DFT results

We ran DFT (r2SCAN) on BaGaLiMgN4Si (#82) and found that its formation energy is -1.00 eV/atom.

We ran DFT (r2SCAN) on BaKLaO5Si (#46) and found that its formation energy is -3.09 eV/atom.

We ran DFT-PBEsol on Hg2Nb2O7 pyrochlore and found that its formation energy is -1.86 eV/atom.

When the titanium germanide TiGe (#225) is calculated with DFT (r2SCAN), the formation energy is -0.54 eV/atom.